Computed values

monoclinic Sb2S3 (diantimony trisulfide) (space group P21/m), two-dimensional structure, number of layers: 3 by EV93 -> calculated bandgap 1.26 eV [expt.: bulk Sb2S3 (stibnite, Pnma): band gap 1.72 eV]
ScPtGaAl, (110) film, about 12 Å thick (on the ordered crystal's own axes), with Lu for the outermost Sc by HSE06 hybrid DFT -> calculated bandgap 0.00 eV